| compound | symmetry | case | method | remark | computed energy gap [eV] | measured |
|---|---|---|---|---|---|---|
| CaB₂GeO₆ | R3̄ | - | LDA | - | 4.57 | - |
| AlLaS₃ | R3̄c | +3% uniaxial strain along [1-100], other dimensions held | HSE06 | doubtful: the cells may differ in a second way, such as a distortion that only some of them made, so their differences needn't come from the stated change | 2.14 | - |
| WVB₄ | Pmmm | +2% uniaxial strain along [100], other dimensions held | HSE06 | - | 0.00 | - |
| Ni₂PtCoSi₄ | I4mm | -2.4% biaxial strain in the (001) plane | optB88-vdW | - | 0.00 | - |
| Ca2Au3Ga | R-3m | on the lattice of Ca2Pd3Ga | r2SCAN+rVV10 | - | 0.00 | - |
| Mg₃N₂ | P3̄m1 | -1.5% biaxial strain in the (11-20) plane | HSE06 | - | 2.95 | unstrained Mg3N2 (anti-bixbyite, Ia-3): band gap 2.8 eV |
| C20H12N4S4 | C2/c | at 2 GPa | LDA | - | 1.19 | - |
| Bi₂Hf₅N₃ | R3̄m | on the lattice of Hf5In2N3 | vdW-DF2 | - | 0.00 | - |
| C₅H₅BO₄ | P2₁/c | - | DD-RSH-CAM | - | 5.34 | - |
| BiKSTe | P2₁/m | - | DD-r2SCANH | doubtful: a label or description may not fit the structure that was computed | 1.87 | - |
| γ-TiCu | P4/nmm | - | GGA-PBEsol | - | 0.00 | - |
| C₂I₄O₂Pt₂ | C2/c | at 4 GPa | HSE06+D3 | - | 2.30 | - |